When a free-standing (100) film of 6 cation layers cut from antipolar orthorhombic (Pbca) ZrO2 (indexed on a 10.1 × 5.3 × 5.1 Å cell, with 2 HCl taken up on each face per 27 Å² cell) is calculated with HSE06 on r2SCAN+rVV10 geometries (remark: not checked against measurements; the bare film is only metastable), the ΔE_ads per HCl vs. the bare slab (exothermic if negative) is -1.611 eV.
When interstitial Pt in ferroelectric LiNbO3 (R3c) is calculated with DD-RSH-CAM (remark: a lower state may be missing; a charge may not be stable; the guest may have taken a host atom's site; this method missed its lab check on levels), the 300 K emission peak width (FWHM) for capture of a VBM hole by the +3 charge state is 0.88 eV.
We ran transition-state theory on r2SCAN+rVV10 on a single W adatom on the Ta(110) surface whose outermost layer is one-quarter Pt (remark: not checked against measurements; the added element's arrangement is assumed) and found that its hopping rate per path in the easiest direction at 25 °C is 5.7e-18 s⁻¹, its hopping rate per path in the easiest direction at 100 °C is 5.7e-12 s⁻¹, its hopping rate per path in the easiest direction at 250 °C is 4e-05 s⁻¹ and its hopping rate per path in the easiest direction at 400 °C is 0.25 s⁻¹.
When the reaction Si-O + HCl → Si-Cl + H-O of one molecule with one Si-O bond in amorphous SiO2 of ordinary density, built by bond switching (at one 1.62 Å bond picked for a low transition state, with the attacked Si bonded to 4 O, and the leaving O to 2 Si at an angle of 122° to the bond) is calculated with PBE0-D3(BJ) on r2SCAN+rVV10 geometries (remark: the glass is a bond-switching model), the computed E_g(Γ) before the molecule arrives is 8.31 eV and the computed HOMO–LUMO gap of the reactant-complex cell at Γ is 7.78 eV.
When interfacial Mn in the Ir(111)/Ta-TaN(0001) coincidence interface (Ta-terminated TaN, WC structure type) (one solute atom per 1.02 nm², matched at 16:13 surface cells, rotated by 13.9°, TaN strained by 2.7% and 2.7%) is calculated with r²SCAN (remark: not checked against measurements; an idealized interface, with no sites tried inside the TaN), the minimum segregation energy over all sites, relative to a substitutional site in bulk Ir (negative if bound) is -0.07 eV.
When the AsH3/GaAs(110) adsorption system with a bare substrate (coverage 0.74 per nm², intact) is calculated with rev-vdW-DF2//r2SCAN+rVV10 (remark: the same calculation in r2SCAN+rVV10 missed its lab check), the adsorption energy (negative if bound) is -0.50 eV.
We ran rev-vdW-DF2 on SiH3SiH2 adsorbed on Si-terminated NbSi2(10-12) precovered with 6.5 Br per nm² (1.53 nm² cell) (remark: this method missed its lab check on clean surfaces; the surface itself rearranges; the layer rearranges into a higher form than its reference, and a lower one may exist; an adsorbed state may be short-lived; the clean surface was searched harder than the layer) and found that its change in adsorbate binding energy from the clean surface (positive = weakened, negative = strengthened) is 0.94 eV.
When an O atom (bonded to 2 In and 2 Zn; 3.84 Å from the defect) at interstitial H (charge +1; as a hydroxyl; nearest metals Zn at 2.3 Å, Zn at 2.3 Å, Zn at 2.6 Å, In at 2.6 Å and In at 2.8 Å) in amorphous oxide of In and Zn in the atomic ratio 1:1 is calculated with r²SCAN (remark: not checked against measurements; a learned potential made the glass; without the cell's charged background, about 0.2 eV higher per unit of positive charge; with the core hole its sign may differ), the O 1s binding energy shift without final-state effects, relative to the O average in the defect-free film is -0.12 eV and the initial-state O 1s core-level binding energy shift relative to the same atom in the defect-free structure is -0.03 eV.
When Pt_i in Si2CN4 (Aea2) is calculated with r2SCAN with HSE06 band edges (remark: a lower state may be missing; a charge may not be stable; the carriers may be the host's own; a further charge may be stable), the lowest stable charge state is -3 e.
When the oxidative addition reaction Mo(C6H6)(CO)2 + CH4 → MoH(C6H6)(CH3)(CO)2 in the gas phase is calculated with transition-state theory with Eckart tunneling on r2SCAN-D4//ωB97X-D3(BJ) (remark: the same calculation in ωB97M-V missed its lab check on rates; part of the path wasn't followed, so the barrier may be higher; may be far slower at low pressure), the common logarithm of the high-pressure limiting rate coefficient in cm³ molecule⁻¹ s⁻¹ at 100 °C is -16.4, the common logarithm of the high-pressure limiting rate coefficient in cm³ molecule⁻¹ s⁻¹ at 200 °C is -15.6, the common logarithm of the high-pressure limiting rate coefficient in cm³ molecule⁻¹ s⁻¹ at 300 °C is -15.0 and the common logarithm of the high-pressure limiting rate coefficient in cm³ molecule⁻¹ s⁻¹ at 400 °C is -14.6.
When a Si vacancy with added 2 H (charge 0; 2.1 Å into the 4H-SiC from the interface; nearest its centre are H at 0.8 Å, H at 0.9 Å and C at 1.8 Å) in a stack of SiO2 on a 4H-SiC(11-20) substrate is calculated with PBEsol on HSE06 geometries (remark: atoms' shifts narrowly missed their lab check; one small model of the interface), the defect-induced C 1s BE shift in the initial-state approximation (one atom, 1.8 Å from the defect center) is -0.20 eV, the defect-induced C 1s BE shift in the initial-state approximation (one atom, 1.9 Å from the defect center) is -0.37 eV, the defect-induced C 1s BE shift in the initial-state approximation (one atom, 2.2 Å from the defect center) is 0.40 eV, the defect-induced C 1s BE shift in the initial-state approximation (one atom, 2.3 Å from the defect center) is 0.27 eV, the defect-induced Si 2p BE shift in the initial-state approximation (one atom, 2.7 Å from the defect center) is -0.11 eV and the mean defect-induced chemical shift of the silicon 2p binding energy (initial state, 2 atoms at 2.9 Å from the defect centre) is -0.08 eV.
When surface-fluorinated rutile GeO2(110) with F in terminal (5.6 nm⁻²) and bridging (5.6 nm⁻²) sites, plus 2 F in place of each of 3.7 O atoms per nm² (1.07 nm² cell) is calculated with r2SCAN+rVV10 (remark: a rebuilt layer, which a real surface needn't reach; sensitive to the slab's thickness), the average length of intact back bonds to F and O before modification, for surface Ge that bonds to 1 added F is 1.900 angstrom and the average length of intact back bonds to F and O after modification, for surface Ge bonded to 1 added F is 1.881 angstrom.